First-principles data

[r2SCAN-D4//ωB97X-D3(BJ)] Cl-loss channel forming IrF3⁻ in DEA to gaseous IrF3Cl (remark: not checked against measurements; a ground state's spin is unsure): thermochemical threshold at 0 K = 0.58 eV
[r2SCAN+rVV10] (101) surface of α-cristobalite SiO2 with 4.9 Q³ silanols/nm², band of the skeletal bend at N bonded to two C and Mo (mixed with the skeletal bend at Mo bonded to three N and O; one mode per cell) at the reacting site after the step O-H* + Mo(NtBu)2(NMe2)2 → O-Mo(NtBu)2(NMe2)* + HNMe2, cell area 1.6 nm² (remark: such values missed their lab check in r2SCAN+rVV10; the product may have lower forms): harmonic wavenumber = 334 1/cm, harmonic freq. (deuterated, H → D) = 291 1/cm
[harmonic transition-state theory on RPBE//rev-vdW-DF2] SiHF3* → SiHF2* + F* on the Si/Ti-terminated C54-TiSi2(131) surface (lattice parameters a < b < c) (remark: the barrier may be too low, as DFT didn't follow the whole path): log10 of the forward rate constant in s⁻¹ at 200 °C = 12.1, log10 of the forward rate constant in s⁻¹ at 300 °C = 12.1, log10 of the forward rate constant in s⁻¹ at 400 °C = 12.2, log10 of the reverse rate coefficient in s⁻¹ per surface site at 300 °C, for unit coverages of the reacting species = 4.0, log10 of the reaction probability per gas-surface collision at 300 °C = -0.7
[r2SCAN+rVV10] trimethylchlorosilane adsorbed on clean GaN(10-10), coverage 1.01 per nm², reacted: split into SiC2H6Cl (on Ga and N) and CH3 (on Ga), 1 Si-C bond opened (remark: not checked against measurements; other products may be lower): reaction energy for chemisorption from the gas, with reaction at the surface (negative = exothermic) = -2.75 eV
[HSE06 on r2SCAN geometries] amorphous Ga-Zn oxide (Ga:Zn = 1:5), Ga atom (neighbours O at 1.84, 1.85 and 1.87 Å; nearest metal Zn at 2.91 Å; 1.74 Å from the defect) with the most spin in its sphere at an O vacancy (charge +1; the missing O was bonded to 1 Ga and 3 Zn; nearest metals Ga at 1.7 Å, Zn at 1.9 Å, Zn at 2.5 Å, Zn at 2.7 Å and Ga at 3.2 Å) (remark: a learned potential made the glass; this form is never the stable one in HSE06): l = 0 component of the spin population in the atom's PAW augmentation sphere = 0.111 electrons, p component of the local spin magnetization in the PAW sphere = 0.116 electrons, d-projected spin population within the atomic PAW sphere = 0.007 electrons
[r2SCAN ΔSCF on r2SCAN+rVV10 geometries] half-monolayer (2×1) phase of O in triply coordinated sites on Mo(110), surface Mo atom (bonded to 10 Mo, and to Cl of the adsorbate; 1.2 Å below the adsorbate-free surface's top heavy atom) beside reacted BCl3 (split into BCl2 (on Mo and O) and Cl (on Mo)), at a coverage of 0.89/nm² (remark: its lab check passed, but had no case like this; other products may be lower): binding energy E_b of the molybdenum 3d5/2 level with respect to the Fermi energy after calibration to one experimental line = 227.64 eV, Mo 3d5/2 BE shift from the substrate signal = -0.25 eV, initial-state contribution to the Mo 3d5/2 core-level shift relative to the substrate peak = -0.13 eV, final-state (screening) contribution to the Mo 3d5/2 binding energy shift from the substrate line = -0.12 eV
[HSE06 ΔSCF] SiO2 on 4H-SiC(1-100), Si atom (bonded to 4 C at 1.79 to 1.94 Å; 1.8 Å from the defect's centre; 1.1 Å into the 4H-SiC from the interface) at a C dangling bond (backed by three Si) (charge -1; 1.2 Å into the 4H-SiC from the interface) in a stack (remark: atoms' shifts narrowly missed their lab check; one small model of the interface; the frozen core made Si's shifts 12% too large in test molecules): Si 2p XPS chemical shift from the mean binding energy in the defect-free 4H-SiC interior = -0.87 eV
[r2SCAN-D4//ωB97X-D3(BJ)] gaseous AlH2(NEt2), name: (diethylamido)dihydridoaluminium (remark: not checked against measurements): adiabatic IE = 7.72 eV
[r2SCAN+rVV10] pyridine adsorbed on bare AlN(10-10), associative (non-dissociative) adsorption at 1.08 nm⁻²: shortest bond from adsorbate N to surface Al = 2.02 Å, largest C-N bond length change upon adsorption = 0.014 Å
[r2SCAN ΔSCF on r2SCAN+rVV10 geometries] clean m-HfO2(001), C atom (bonded to H, N and C; one of 2 alike) of intact adsorbed pyridine, at a coverage of 0.95/nm² (remark: not checked against measurements; the surface is metastable, as it has a lower form; a bond of the surface opens): core-level C 1s binding-energy shift (relative to C bonded to H, N and C in gaseous pyridine) = 0.44 eV, initial-state part of the C 1s shift (relative to C bonded to H, N and C in gaseous pyridine) = 1.76 eV, final-state (screening) part of the C 1s shift (relative to C bonded to H, N and C in gaseous pyridine) = -1.32 eV
[HSE06 on r2SCAN geometries] amorphous GaZnO_x (Ga/Zn = 1/2), Zn atom (neighbours O at 1.95, 2.04, 2.06 and 2.08 Å; nearest metal Zn at 2.92 Å; 4.07 Å from the defect) at an O vacancy holding one H (charge 0; as H on metal; the missing O was bonded to 4 Zn; nearest metals Zn at 1.7 Å, Zn at 2.0 Å, Zn at 2.3 Å, Zn at 2.7 Å and Zn at 3.2 Å) (remark: not checked against measurements; a learned potential made the glass; it may ionize in a larger cell; the isotropic part lacks core polarization; this form is never the stable one in HSE06): a_iso(⁶⁷Zn) = 12.3 MHz, smallest-magnitude ⁶⁷Zn A-tensor principal component = 9.1 MHz, zinc-67 principal hyperfine parameter A of intermediate magnitude = 12.0 MHz, principal value of A(⁶⁷Zn) with the largest magnitude = 15.8 MHz
[PBE0-D3(BJ)] gaseous TaMe2 (remark: a ground state's spin is unsure): energy of the quartet relative to the doublet = -2.3 kJ/mol
[transition-state theory on PBE0-D3(BJ)] gas-phase reaction GaH2(OiPr) → GaH2(OH) + propene (remark: not checked against measurements): log10 k∞ (s⁻¹) at 200 °C = -14.1, log10 k∞ (s⁻¹) at 300 °C = -9.2, log10 k∞ (s⁻¹) at 400 °C = -5.7
[TASK on r2SCAN geometries] heavily tin-doped 3C-SiC (F-43m, doping concentration 3.0×10²¹ cm⁻³, 6.25% Si-site substitution), neutral dopants in a periodic supercell, undoped r2SCAN lattice parameters, without SOC (remark: the same calculation in HSE06 missed its lab check): calculated ΔE_g on doping (host-like band edges) = 0.010 eV
[HISS] F at an interstitial site in amorphous In-Zn oxide (In:Zn = 1:1 at. ratio), site where it relaxes to a fluoride ion in the -1 charge state, d(F–Zn) = 2.00, 2.11, 2.27 Å, E_F = E_C, μ_F = ½E(F2) (remark: a learned potential made the glass; not checked against measurements; one site in one model): formation energy of the defect in the -1 charge state = -3.15 eV
[r2SCAN+rVV10] fluorinated rutile SnO2(110) (4.7 terminal F/nm², 4.7 bridging F/nm²) after replacement of 2.3 O/nm² with 2 F each, 1.29 nm² surface cell (remark: a rebuilt layer, which a real surface needn't reach; sensitive to the slab's thickness): E_HOMO of the slab's top half (vs. vacuum level) = -9.96 eV, E_CBM − E_vac for the slab's top half = -8.14 eV
[r2SCAN + Boltzmann transport with electron-phonon scattering] half-Heusler BiNiZr (remark: this method missed its lab check): phonon-limited electrical resistivity at 295 K = 52.9 μΩ-cm, carrier mean free path of the electrons at 295 K, as the ρλ product over the electron-phonon resistivity = 2.43 nm
[r2SCAN+rVV10//rev-vdW-DF2] the reaction CH2NH2* → CHNH2* + H* on Ru/Si-terminated CsCl-type RuSi(110) (remark: the same calculation in rev-vdW-DF2 missed its lab check): intrinsic activation energy of the surface step, from the adsorbed reactant = 0.67 eV
[r2SCAN with HSE06 band edges] rhombohedral YOF [R-3m], Mg_Y center (remark: the carriers may be the host's own; a charge may not be stable; this method missed its lab check): highest stable charge state = 2 e
[transition-state theory with Eckart tunneling on r2SCAN-D4//ωB97X-D3(BJ)] vapor-phase conversion of MoO2F2 and Si2H6 into MoH(O)2F and SiH3SiH2F by exchange of ligands (remark: not checked against measurements): log10 k_HPL at 100 °C (k in cm³/molecule/s) = -24.1, log10 k_HPL at 200 °C (k in cm³/molecule/s) = -22.0, log10 k_HPL at 300 °C (k in cm³/molecule/s) = -20.6, log10 k_HPL at 400 °C (k in cm³/molecule/s) = -19.6
[DFT-HSE06] vacant O site in amorphous InGaZnO4 (3 K/ps quench), sample #6 (168 atoms), Fermi level at the CBM, relative to ½O2 (remark: a learned potential made the glass; not checked against measurements): defect formation energy at the lowest-energy site, q = +2 = 2.14 eV, defect formation energy at the lowest-energy site, q = 0 = 2.71 eV
[r2SCAN+rVV10] amorphous Si3N4, one Kr atom, at one cell's lowest site, centred 2.53 Å from the nearest atom of the undisturbed glass, closest contact Kr to N 2.70 Å (remark: not checked against measurements; a learned potential made the glass): binding energy of the dissolved species in the host (free gas as zero, negative if bound) = 1.86 eV, change in zero-point energy on dissolution = 0.03 eV
[ωB97M-V/SMD//B3LYP-D4 with no outer waters] aqueous conversion of [AlF4(H2O)2]⁻ (octahedral, singlet) to [AlF4]⁻ (tetrahedral, singlet), any H2O consumed or released counted as liquid water (remark: not checked against measurements): standard Gibbs energy change at 25 °C = -33.4 kJ/mol
[PBE0-D3(BJ)//ωB97X-D3(BJ)] Mg(CF3) + CF3 dissociation channel of the isolated Mg(CF3)2 molecule (remark: not checked against measurements): bond dissociation energy D_0 = 2.52 eV
[rev-vdW-DF2] W(CH3)Cl5* on W(110) (remark: some starts fell apart, so it may be short-lived): net atoms-in-molecules (AIM) charge of the adsorbate = -1.40 e, change in work function due to adsorption of one adsorbate per 1.14 nm² = 0.28 eV, highest-frequency harmonic mode of the adsorbate = 2907 1/cm
[ωB97M-V//ωB97X-D3(BJ)] gaseous W(C6H6)2, name: bis(benzene)tungsten: W 5d contribution to the orbital from which the electron is removed in vertical ionisation = 81 %, W 6s contribution to the orbital from which the electron is removed in vertical ionisation = 7 %, H 1s contribution to the orbital from which the electron is removed in vertical ionisation = 5 %, √⟨r²⟩ of the orbital emptied upon vertical ionization = 1.6 Å
[scalar-relativistic r2SCAN] isolated neutral Na–Lu atom pair, lowest-energy electronic state found: HOMO energy at 2 Å = -2.87 eV, HOMO energy at 2.2 Å = -2.77 eV, HOMO energy at 2.4 Å = -2.65 eV, HOMO energy at 2.6 Å = -2.52 eV, HOMO energy at 2.8 Å = -2.92 eV, HOMO energy at 3 Å = -2.94 eV
[r2SCAN+rVV10] amorphous MoO3 surface bearing 4.1 OH groups per square nanometer, a model of the native oxide on Mo metal, reaction OH* + AcOH → OAc* + H2O (AcOH = acetic acid), 1.46 nm² supercell (remark: one patch of a glass that a learned potential made): net Bader charge of the reacting Mo atom at the TS = 2.78 e, net Bader charge of the reacting H atom at the TS = 0.65 e
[ωB97M-V/SMD//B3LYP-D4] HF-induced Si–H bond breaking in the SiGe model cluster SiH2(GeH3)–H in water, 3 extra explicit H2O, [etchant] = 1 M, associative pathway (remark: this method missed its lab check): E_elec(RC) rel. to isolated reactants = -16.3 kJ/mol, ΔE_elec of TS1 (Si–F formation, 2 H transfers) vs. separated reactants = 34.1 kJ/mol, electronic energy of the intermediate (IM, adduct) relative to the separated-reactant asymptote = 32.3 kJ/mol, E_elec of the Si–H cleavage/H-transfer transition state TS2 relative to the sum of the isolated reactant energies = 44.4 kJ/mol, electronic energy change from the isolated reactants to the product complex = -66.5 kJ/mol
[harmonic transition-state theory on RPBE//rev-vdW-DF2] reaction RuCp2* → Ru(cyclo[CCHCHCHCH])(Cp)* + H* on Ru(0001) precovered with 1.3 (Cp) per nm², surface cell area 1.59 nm² (remark: any barrier to entering the layer is left out; may be too fast, as any rise to the separated fragments isn't counted): log10 of the reactive sticking coefficient at 300 °C, neglecting site blocking by the layer = -11.7
[r2SCAN+rVV10] bare Rh(111), surface Rh atom (bonded to 9 Rh, and to O of the adsorbate; 0.1 Å above the adsorbate-free surface's top heavy atom; one of 3 alike) beside adsorbed atomic O, coverage 1.01 per nm²: min. Rh-Rh bond distance = 2.64 Å, length of the longest rhodium–rhodium bond = 2.74 Å, Rh–O bond length to the adsorbate = 1.98 Å
[ωB97X-D3(BJ)] gaseous ZrCl2(OMe)⁻, singlet, anion of: dichloro(methoxo)zirconium: center–ligand internuclear distance R(Zr–Cl) = 2.414 Å, Zr-O internuclear distance = 1.924 Å, ∠Cl–Zr–Cl = 126 °, Cl–Zr–O valence angle = 117 °